Computed values

Calculations on Al(C2H5)Cl2 on Al/Cu-terminated θ-CuAl2(101) with rev-vdW-DF2 yield a nearest-neighbour Al_ads–Cu_surf distance of 2.38 angstrom, a shortest Al_ads–Al_surf distance of 2.98 angstrom, a nearest-neighbour Cl_ads–Al_surf distance of 2.31 angstrom, a d(Al–C) in the adsorbate of 1.96 angstrom, an internal C-C bond length of the adsorbate of 1.53 angstrom and a longest aluminum-chlorine bond length in the adsorbate of 2.43 angstrom.
Calculations on Al(Me-amd)Cl adsorbed on Al/Cu-terminated η2-CuAl(001) (axes b < c < a) (Me-amd: N,N'-dimethylacetamidinate) with rev-vdW-DF2 yield a nearest-neighbour Al_ads–Cu_surf distance of 2.38 angstrom, a shortest Al_ads–Al_surf distance of 2.86 angstrom, a nearest-neighbour N_ads–Al_surf distance of 1.99 angstrom, a nearest-neighbour C_ads–Al_surf distance of 2.08 angstrom, a d(Al–N) in the adsorbate of 1.95 angstrom and a longest carbon-nitrogen bond length in the adsorbate of 1.55 angstrom.